First-principles data

C$_{14}$H$_{12}$O$_{4}$ (P$\bar{1}$, triclinic); r2SCAN+rVV10; elastic modulus c$_{44}$ 18.2 GPa; elastic modulus c$_{55}$ 9.2 GPa; elastic modulus c$_{66}$ 7.3 GPa; elastic modulus c$_{14}$ 0.2 GPa; elastic modulus c$_{15}$ 4.8 GPa; elastic modulus c$_{16}$ -2.2 GPa
barium hafnium fluoride BaHf$_{2}$F$_{10}$ (C2/c, monoclinic); r²SCAN; elastic modulus c$_{46}$ -7.0 GPa
palladium silver arsenide Pd$_{5}$AgAs$_{2}$ (Immm, orthorhombic); r²SCAN; elastic modulus c$_{44}$ 47.1 GPa; elastic modulus c$_{55}$ 0.5 GPa; elastic modulus c$_{66}$ 43.6 GPa
potarite (PdHg) (P4/mmm, tetragonal); r²SCAN; elastic modulus c$_{11}$ 178 GPa; elastic modulus c$_{12}$ 94.6 GPa; elastic modulus c$_{13}$ 117 GPa; elastic modulus c$_{33}$ 160 GPa; elastic modulus c$_{44}$ 50.7 GPa; elastic modulus c$_{66}$ 29.8 GPa
Hf-Pd-Cu compound HfPd$_{6}$Cu (P4/mmm, tetragonal); r²SCAN; elastic modulus c$_{11}$ 280 GPa; elastic modulus c$_{12}$ 104 GPa; elastic modulus c$_{13}$ 164 GPa; elastic modulus c$_{33}$ 223 GPa; elastic modulus c$_{44}$ 95.0 GPa; elastic modulus c$_{66}$ 23.7 GPa
TiTaRh2 (P4/mmm); r²SCAN; elastic modulus c$_{11}$ 393 GPa; elastic modulus c$_{12}$ 122 GPa; elastic modulus c$_{13}$ 179 GPa; elastic modulus c$_{33}$ 364 GPa; elastic modulus c$_{44}$ 92.3 GPa; elastic modulus c$_{66}$ 53.4 GPa
Ca-Pd-Sn compound Ca$_{2}$PdSn$_{2}$ (C2/m, monoclinic); r²SCAN; elastic modulus c$_{11}$ 92.3 GPa; elastic modulus c$_{12}$ 33.1 GPa; elastic modulus c$_{13}$ 40.6 GPa; elastic modulus c$_{22}$ 103 GPa; elastic modulus c$_{23}$ 42.7 GPa; elastic modulus c$_{33}$ 89.4 GPa
Ta-V-Ru compound Ta$_{2}$V$_{3}$Ru (R$\bar{3}$m, rhombohedral); r²SCAN; elastic modulus c$_{11}$ 347 GPa; elastic modulus c$_{12}$ 163 GPa; elastic modulus c$_{13}$ 182 GPa; elastic modulus c$_{33}$ 382 GPa; elastic modulus c$_{44}$ 101 GPa; elastic modulus c$_{14}$ 9.8 GPa
Ba-Au-Zn compound Ba$_{4}$AuZn$_{3}$ (Pmm2, orthorhombic); r²SCAN; elastic modulus c$_{44}$ 8.9 GPa; elastic modulus c$_{55}$ 10.3 GPa; elastic modulus c$_{66}$ 1.0 GPa
Y$_{6}$GeC$_{2}$Se$_{3}$ (C2/m, monoclinic); r²SCAN; elastic modulus c$_{11}$ 177 GPa; elastic modulus c$_{12}$ 33.9 GPa; elastic modulus c$_{13}$ 48.1 GPa; elastic modulus c$_{22}$ 162 GPa; elastic modulus c$_{23}$ 67.8 GPa; elastic modulus c$_{33}$ 158 GPa
strontium gallium tin oxide SrGa$_{2}$SnO$_{6}$ (R$\bar{3}$, rhombohedral); r²SCAN; elastic modulus c$_{15}$ -12.5 GPa
scandium molybdenum arsenide Sc$_{6}$MoAs$_{2}$ (P$\bar{6}$2m, hexagonal); r²SCAN; elastic modulus c$_{11}$ 145 GPa; elastic modulus c$_{12}$ 69.8 GPa; elastic modulus c$_{13}$ 54.9 GPa; elastic modulus c$_{33}$ 120 GPa; elastic modulus c$_{44}$ 65.4 GPa